Calculations on an extra oxygen atom in an interstitial position near the boundary between Al$_2$O$_3$ (amorphous) and MoS$_2$ (monolayer) (0.2 Å into the monolayer MoS2 from interface 1, bonded to 1 S at charge 0, bonded to 1 Al + 1 S at charge -2) with HSE06+D3(BJ) (remark: one site in one model; includes a wider rearrangement of the stack; not converged with the cell's size; this method missed its lab check) yield an effective correlation energy U for defect charge q = -1 of 0.10 eV.

Calculations on the (Mg$_{Zn}$ + Ag$_{Zn}$) complex in wurtzite ZnO (P6$_3$mc, #186) (charge +1, spin 1, about C1 symmetry, nucleus: O with 1 Mg at 1.93 Å, 2 Zn at 1.98 to 2.00 Å and 1 Ag at 2.09 Å, 2.09 Å from the atom with the most spin) with PBEsol on HSE06 geometries (remark: the sign means little, as η is near 1) yield a nuclear quadrupole coupling constant of ¹⁷O of 2.86 MHz.

With r2SCAN, we obtain for a Ga atom (bonded to 4 O; 3.52 Å from the defect) at interstitial H (charge +1; as a hydroxyl; nearest metals Ga at 2.4 Å, Ga at 2.5 Å, Zn at 2.8 Å, Zn at 2.8 Å and Ga at 3.0 Å) in a-Ga-Zn-O (cation ratio Ga:Zn = 1:1) (remark: not checked against measurements; a learned potential made the glass; without the cell's charged background, about 0.2 eV higher per unit of positive charge; with the core hole its sign may differ) an initial-state Ga 1s core-level binding energy shift relative to the Ga average in the defect-free film of -0.05 eV and an initial-state chemical shift of the Ga 1s XPS binding energy from the same atom's defect-free value of 0.06 eV.

Calculations on Sn-O bond breaking by H$_3$PO$_4$(aq) in SnO$_2$ modeled as a Sn(OH)$_2$F-OSn(OH)$_3$ cluster (explicit solvation by 3 further H2O, 1 mol dm⁻³ etchant, mechanism in which the metal first coordinates the new ligand) with ωB97M-V/SMD//B3LYP-D4 (remark: this method missed its lab check; includes the metal's uptake of water; the metal may hold too few waters; forms with a further bridge, which can be much lower, were left out) yield a ΔE$_{el}$(separated reactants → reactant complex) of -181.3 kJ mol⁻¹, an electronic energy of the first transition structure (Sn–O formation accompanied by H transfer) measured from the reactants at infinite separation of -179.0 kJ mol⁻¹, an electronic energy change from separated reactants to the intermediate in which the metal has gained a ligand other than water and the bond is still intact of -236.8 kJ mol⁻¹ and an electronic energy of the product complex relative to the isolated reactants of -197.8 kJ mol⁻¹.

With r2SCAN on r2SCAN+rVV10 geometries, we obtain for a C atom (bonded to 3 H and Si; one of 3 alike) of intact adsorbed trimethyl(pyrrolidino)silane on OH-terminated anatase TiO$_2$(001) (4.7 terminal OH nm⁻²) (adsorbate coverage of 0.78 per nm²) (remark: the real surface's full reconstruction is left out; at best metastable, as a reacted form is lower) an atoms-in-molecules (AIM) charge on C in the ground state of -0.69 e, a Bader charge on C in the core-hole state, including the charge of the hole of -1.40 e, an increase in the adsorbate's Bader electron population with the core hole (an overestimate of the charge transfer) of 0.09 and a difference between the highest and lowest initial-state C 1s shifts of like atoms of 0.34 eV.

Calculations on CO$_2$(ads) → CO(ads) + O(ads) on Ti$_5$Si$_3$(0001) with mixed Si/Ti termination with r2SCAN+rVV10//rev-vdW-DF2 (remark: the same calculation in rev-vdW-DF2 missed its lab check; run without spin, with rev-vdW-DF2's change with spin added; the program warned about an electronic state; the saddle is mainly another motion than the bond's breaking) yield a transition-state energy relative to the adsorbed reactant of 0.56 eV and an energy of the activated complex relative to the reactant in the gas phase of -1.90 eV.

With PBEsol on HSE06 geometries, we obtain for Fe$_{La}$ in hexagonal La$_2$O$_3$ (charge +1, spin 3, about Cs symmetry, nucleus: La with 7 O at 2.31 to 2.68 Å, 5.97 Å from the atom with the most spin) (remark: not a gapped ground state in this method) a Voronoi atomic spin population ρ of 0.011 electrons.

With r2SCAN, we obtain for a Ga atom (bonded to 5 O; 3.22 Å from the defect) at interstitial H (charge -1; as a hydroxyl; nearest metals Ga at 2.5 Å, Ga at 2.5 Å, Ga at 2.7 Å, Ga at 2.9 Å and Zn at 2.9 Å) in amorphous InGaZnO_x (In/Ga/Zn molar ratio 1/4/1) (remark: not checked against measurements; a learned potential made the glass; metals trap two of the electrons, and in HSE06 such forms are almost never as stable as charge +1; includes a lasting rearrangement of the glass; without the cell's charged background, about 0.2 eV higher per unit of positive charge; with the core hole its sign may differ) an initial-state Ga 1s core-level binding energy shift relative to the Ga average in the defect-free film of -0.46 eV and an initial-state chemical shift of the Ga 1s XPS binding energy from the same atom's defect-free value of -0.42 eV.

Calculations on HCOO(a) → CO$_2$(a) + H(a) on the Rh(100) facet with rev-vdW-DF2 yield a r(C···H) of the scissile bond in the transition structure of 1.47 angstrom, a ν‡ (magnitude of the imaginary frequency, fixed slab) of 620 1/cm, a net charge on the adsorbate at the saddle point (Bader partitioning) of -0.76 e and a zero-point energy correction to the forward activation energy of -0.17 eV.

Calculations on the reaction N2H4(g) + C2H5* → N2H3* + C2H6(g) (exchange with a surface group; the molecule's H atom bonds to the surface group's C atom, and the rest of the molecule stays on the surface) at a surface Ga atom on otherwise bare GaN(11-20) (H on an adjacent N, 1.14 nm² surface cell) with transition-state theory on r2SCAN+rVV10 (remark: not checked against measurements) yield a log10 of the rate coefficient in s⁻¹ for crossing the barrier out of the adsorbed state at 700 °C of 5.2, a log10 of the rate coefficient in s⁻¹ for crossing the barrier out of the adsorbed state at 900 °C of 6.6 and a log10 of the rate coefficient in s⁻¹ for crossing the barrier out of the adsorbed state at 1100 °C of 7.6.

With RPBE//rev-vdW-DF2, we obtain for the reaction Ti(cyclo[CCHCHCHCH])(CH3)2(Cp)* → Ti(CH3)2(Cp)* + cyclo[CCHCHCHCH]* on Si-terminated C49-TiSi2(021) (axes a < c < b) (remark: DFT didn't follow the whole path) a transition-state energy relative to the adsorbed reactant of 1.23 eV.

With HISS, we obtain for a Si dangling bond (backed by three O) with added F near the interface of SiO2 on Si0.75Ge0.25(001) strained to Si (3.6 Å into the a-SiO$_2$ from interface 2) (remark: one site in one model; the site was built around H, so may be tight; a lower structure may be missing; not checked against measurements) a ΔE$_{rxn}$ for passivation at E$_F$ = (E$_C$ + E$_V$)/2 of Si$_{0.75}$Ge$_{0.25}$ (molecular F$_2$ reservoir, negative = exothermic) of -6.44 eV and a passivation reaction energy (negative if exothermic) from HF, releasing 1/2 H$_2$, Fermi level at mid-gap of Si$_{0.75}$Ge$_{0.25}$ of -3.40 eV.